r2SCAN meta-GGA run on Cs2IrCl4Br2 (I4/mmm), (100)-oriented surface, 7.4 Å film finished: largest local magnetic moment (spin contribution) = 0.602 μ_B
HSE06 hybrid DFT run on K2IrCl2Br4 (C2/m), (001) surface, 5.8 Å film finished: net magnetic moment μ = 0.11 μB per atom
LAK run on TaVW4 (P4/mmm), neutral Ta-on-W antisite (next to 4 Ta, 1 V and 9 W), 24-atom cell finished: DOS within ~0.4 eV of E_F = 0.566 states/eV per atom
r2SCAN meta-GGA run on LaCu2Ag2Si2 (P2/m) finished: DOS within ~0.4 eV of E_F = 0.327 states/eV per atom, energy of mixing ΔE_mix (reference states: LaAg4Si2 and LaCu4Si2, both in space group Cmmm) = 44.30 meV per atom
DFT-LDA run on BaSrGa2Al2 (P4mm), neutral Ga vacancy (site 1 of 2), 24-atom cell finished: DOS within ~0.4 eV of E_F = 0.505 states/eV per atom
DFT (PBEsol) run on LaRhSn2 (Cmcm), (001)-oriented surface, 9.2 Å film finished: surface energy σ = 1.05 J/m2
DFT (PBEsol) run on FrLiHgSe2 (I-4m2) finished: θ_D from elastic constants = 159.7 K
r2SCAN+SOC run on YCu4Al2 (I4/mmm) finished: DOS within ~0.2 eV of E_F = 0.365 states/eV per atom
DFT (PBEsol) run on Ru3NiAl4 (I4/mmm), Mn substituting for Ni, 1 in 4 finished: substitutional energy = 0.98 eV
TM run on V (vanadium metal) (Fd-3m), (001)-oriented surface, 8.0 Å film finished: DOS within ~0.2 eV of E_F = 1.157 states/eV per atom
HSE06 hybrid DFT run on Sr3Fe2SnO9 (P-3) finished: DOS within ~0.4 eV of E_F = 0.053 states/eV per atom, electron spin polarization in an energy window around E_F = 94.09 %, largest local magnetic moment (spin contribution) = 3.643 μ_B
PET-OMat-S (machine-learned potential) run on Mg2InAl3O8 (C2/m), neutral Al vacancy (4-fold site), 28-atom cell, from the pure elements finished: E_f = 11.59 eV